Computed values

Within DFT-PBE, the (11-20) rhombohedral PdGa2Al2Ge surface (space group R3m) (6.4 Å film) is found to have a DOS near EF (about ±0.2 eV) of 0.383 states/eV per atom. tetragonal SrCo2P2 (space group I4/mmm) was studied in DFT-PBEsol, where its DOS near EF (about ±0.2 eV) equals 0.712 states/eV per atom, its spin polarization near the Fermi level equals 28.80 % and its maximum spin magnetic moment on a single atom equals 0.335 μ_B. The (010) surface of ZrTiN (space group Cmmm) (3.8 Å film) was studied in DFT (LDA), where its DOS near EF (about ±0.2 eV) equals 1.014 states/eV per atom. the (11-20) 6R-calcium disilicide surface (space group R-3m) (3.9 Å film) was studied in DFT-r2SCAN, where its DOS near EF (about ±0.2 eV) equals 0.457 states/eV per atom. A sheet of TaSTe (space group R3m) (2 layers) was studied in DFT (LDA), where its DOS near EF (about ±0.2 eV) equals 0.955 states/eV per atom. Within DFT (LDA), a 2D form of 4H-niobium diselenide (space group P-6m2) (4 layers) is found to have a DOS near EF (about ±0.2 eV) of 0.932 states/eV per atom. Within DFT (LDA), the (11-20) rhombohedral CSi3 surface (space group R3m) (6.6 Å film) is found to have a DOS near EF (about ±0.2 eV) of 0.332 states/eV per atom. Within DFT (LDA), a 2D form of monoclinic ordered Hf0.5Zr0.5SeTe (space group C2/m) (1 layer) (remark: doubtful) is found to have a DOS near EF (about ±0.2 eV) of 0.198 states/eV per atom.